Computed values

crystal & space group & theory & result & experimental value \\
\hline
tetradymite Bi$_{2}$Te$_{2}$S & - & r2SCAN+D4 & density ρ 7.26 g/cc; energy relative to competing phases -11 meV per atom & density 7.5 g/cm³ (tetradymite, natural mineral) \\
orthorhombic NiScP & #62 & r2SCAN & density ρ 5.39 g/cc; energy relative to competing phases -68 meV per atom; crystal binding energy relative to isolated atoms 5.30 eV/atom; density of states at the Fermi level 0.05 per eV per atom & - \\
hexagonal Ti$_{2}$CP & #194 & r2SCAN & density ρ 4.57 g/cc; crystal binding energy relative to isolated atoms 6.22 eV/atom; density of states at the Fermi level 0.61 per eV per atom & - \\
orthorhombic Mn$_{2}$Y$_{3}$As$_{2}$F$_{7}$ & #71 & r2SCAN+U & density ρ 4.74 g/cc & - \\